Calculated properties

* MgCaScIn in F-43m: PET-OMAD-S (machine-learned potential) formation energy -0.28 eV per atom
* NbInO₄ in Pnc2, (001) biaxial strain, ε = +1.2%: PBEsol static dielectric constant 22.0
* Cu₃Rh in Cmmm: rSCAN formation energy 0.03 eV per atom
* LiO₈ in C2, (001) biaxial strain, ε = -1.6%: PBEsol volume 10.0 Å³ per atom
* Ga₄P₂AsSb in P3m1, uniaxial [1-100] strain of -2%: PET-OMat-S (machine-learned potential) energy relative to the unstrained cell 2.685 meV/atom, uniaxial stress, positive in tension -1.798 GPa
* SnZn₆Nb in P4/mmm: r²SCAN formation energy 0.05 eV per atom
* Co₂TbB₂ in I4/mmm: PBEsol (remark: not the ground state) lowest optical phonon at the zone centre (negative if imaginary) 150.2 cm⁻¹
* MoNbPd4 in Pmmm: PBEsol lowest optical phonon at the zone centre (negative if imaginary) 87.23 cm⁻¹
* K3F2Br in Immm, +1.5% uniaxial strain along [100]: r²SCAN longest distance from Br to its first shell of neighbours 3.499 Å, mean transverse strain -0.403 %
* ZnCdHg₂Te₄ in I-4: PBEsol formation energy -0.26 eV per atom
* Hf₃S₅Te in R3: PET-OMat-S+D3(BJ) (machine-learned potential) elastic constant C44 12.32 GPa, highest zone-centre vibration of the computed cell 314.7 cm⁻¹, Poisson's ratio (Hill average) 0.200
* Sn₅Ge₄Si in Imm2: PBEsol (remark: without LO-TO splitting) highest zone-center phonon 328 cm⁻¹